{"formula": "ScRhSi3", "sg": "Cmmm", "xc": "r2SCAN", "DOS within ~0.2 eV of EF [states/eV per atom]": 0.390}
{"formula": "InGe", "sg": "P4/mmm", "xc": "r2SCAN", "atomic volume [Å³/atom]": 22.4}
{"formula": "YbIr intermetallic", "sg": "Pm-3m", "case": "(110) surface, slab thickness = 13.9 Å", "xc": "r2SCAN+SOC", "remark": "doubtful", "DOS within ~0.2 eV of EF [states/eV per atom]": 5.691}
{"formula": "Nb2MoNi intermetallic", "sg": "P4/mmm", "case": "(110) surface, slab thickness = 4.5 Å", "xc": "vdW-DF-C09", "work function [eV]": 4.05}